Computed values

Within HSE06, Er-doped polar orthorhombic HfO₂ (Pca2₁) with Er on 6.25% of cation sites and charge-compensating vacancies on 1.56% of O sites (stress-free, one quasi-random Hf30Er2O63 cell, single domain, axis 1 the long one and 3 along the polarization as counted from fluorite) (remark: not checked against measurements) is found to have an elastic constant C11 of 361 GPa, an elastic constant C22 of 403 GPa, an elastic constant C33 of 401 GPa, an elastic constant C23 of 130 GPa, an elastic constant C13 of 106 GPa and an elastic constant C12 of 141 GPa.

Within transition-state theory on r2SCAN+rVV10, the reaction [C4H9S]* + HfCl4 → Cl* + [C4H9S]HfCl3* at a full inhibitor layer of butanethiol (bound by BuSH → C4H9S* + H*; 4.4 per nm²) on pristine NiSi(010) in the Pnma setting, where b is the smallest lattice parameter (1.13 nm² cell, gas at 10 Pa) (remark: not checked against measurements; other bonds change too; the slab has a lower form; with estimated vibrations) is found to have a log10 of the reverse rate constant in s⁻¹ (250 °C) of 3.1.

An O atom (bonded to 1 In and 2 Zn; 2.69 Å from the defect) at an O vacancy (charge +2; the missing O was bonded to 2 In and 2 Zn; nearest metals In at 2.2 Å, Zn at 2.3 Å, Zn at 2.4 Å, In at 2.5 Å and In at 3.4 Å) in amorphous indium gallium zinc oxide with an atomic ratio of In:Ga:Zn = 4:2:3 was studied in HSE06 on r2SCAN geometries (remark: such values missed their lab check; a learned potential made the glass), where its quadrupole coupling C_Q of ¹⁷O equals 3.65 MHz.

3C-SiC:As (F-43m, [As] = 3.0×10²¹ cm⁻³, 6.25% of Si sites) (periodic array of neutral dopants, at the undoped r2SCAN lattice, no spin-orbit coupling) was studied in TASK on r2SCAN geometries (remark: not checked against measurements), where its number of free electrons per dopant equals 1.